DFT results

We ran r2SCAN+D4 on cubic YHO (F-43m, #216) and found that its ρ_calc is 4.82 g/cm³ and its decomposition energy (negative if stable) is -29 meV per atom.
When tetragonal AlRe (P4/nmm, #129) is calculated with GGA-PBE, the ρ_calc is 12.31 g/cm³, the decomposition energy (negative if stable) is -19 meV per atom, the cohesive energy per atom is 5.93 eV/atom and the total density of states (TDOS) at E_F is 0.17 per eV per atom.
We ran HSE06+D3 on Tl2Sn2TeS2 (R-3m) and found that its ρ_calc is 7.19 g/cm³.
When tetragonal PbPd2La2 (P4/mbm, #127) is calculated with r²SCAN, the ρ_calc is 9.17 g/cm³, the decomposition energy (negative if stable) is -40 meV per atom, the cohesive energy per atom is 4.68 eV/atom and the total density of states (TDOS) at E_F is 0.54 per eV per atom.